formula, case, theory, remark, ⁶⁷Zn NMR quadrupolar coupling parameter C_Q [MHz], ηQ
low-density amorphous InGaZnO4 (5.53 g/cm³), "Zn atom (bonded to 4 O; 2.88 Å from the defect) at interstitial H (charge +1; as a hydroxyl; nearest metals Ga at 2.4 Å, In at 2.7 Å, Ga at 2.8 Å, Zn at 2.9 Å and Ga at 2.9 Å)", r²SCAN, such values missed their lab check; a learned potential made the glass, -11.6, 0.50